Simulation summary

- reaction Rh(EtCp)(chd)* → Rh(cyclo[CH2CHCHCHCHCH])(EtCp)* + H* on Rh(100), chd: 1,3-cyclohexadiene: RPBE//rev-vdW-DF2 (remark: this method puts whole depositions too far uphill; an adsorbate's ring lies on the surface, and has nearly left its metal) reaction energy (each species adsorbed separately) -2.00 eV